Computed values

rubidium tetrachlorocuprate (Cmce) was studied in optB86b-vdW, where its bulk modulus B0 equals 18 GPa.